DFT results

PBEsol + Landauer transport gives Mn at the coherent twin boundary of a Σ3 (111)[1-10] symmetric tilt bicrystal of fcc Rh (replacing Rh, 3.2 solute atoms per nm²) (remark: the same calculation in r2SCAN missed its lab check on pure metals' clean boundaries; what a magnetic solute adds depends strongly on the functional; may not be converged) an impurity-induced excess boundary resistance (resistance × area) of 0.104 fΩ m², a RA product of 0.182 fΩ m², a mean electron reflectance of 28.6 % and an area-normalized Landauer conductance of 1.570 ×10¹⁵ S/m².